According to r2SCAN meta-GGA, the θ-CuAl$_2$/O/θ-CuAl$_2$ stack ((110) leads, Al-terminated bottom lead, Al$_2$-terminated top lead, 8.2 O atoms/nm²) (listed from the bottom up, close-packed rows parallel) (remark: an idealized interface) has a shortest O-Al distance of 1.82 Å and a shortest O-Cu distance of 3.07 Å.
According to r2SCAN meta-GGA, interstitial O at the asymmetric 52.2° grain boundary (3 -4 0)/(2 -11 10) (Σ75) in CsCl-type NiAl (site ranked 17 of 141 from the most stable by a learned potential, 0.81 solute atoms per nm²) (remark: may depend on the cell's size) has a shortest O-Al distance of 1.79 Å and a Voronoi volume of the O solute of 10.0 Å³.
According to r2SCAN meta-GGA, O$_{i}$ diffusion in AlCTi$_2$ (P6$_3$/mmc) (at the highest saddle for diffusion within the (001) plane, O next to 1 Al and 2 Ti) has a shortest O-Al distance of 1.80 Å, a shortest O-Ti distance of 1.98 Å, a distance of O from the nearest ideal Al site of 1.59 Å and a length of O's hop of 1.81 Å.
At the r2SCAN meta-GGA level, O trapped at a vacancy of Al in IrAl (Pm-3m) (O next to 4 Al and 1 Ir, one Ir atom moved from its own site to a site of Al) (remark: the real crystal is probably full of vacancies, unlike this ideal one) shows a shortest O-Al distance of 1.96 Å, a shortest O-Ir distance of 2.09 Å and a distance of O from the nearest ideal Ir site (a vacated one) of 1.18 Å.
According to r2SCAN meta-GGA, the F-O complex (off-center substitutional F at the Al site, interstitial O) in Al (Fm$\bar{3}$m) (108-site supercell, 2.66 Å apart, sharing 1 host neighbour, F beside 3 Al, O beside 4 Al) has a shortest O-Al distance of 1.85 Å.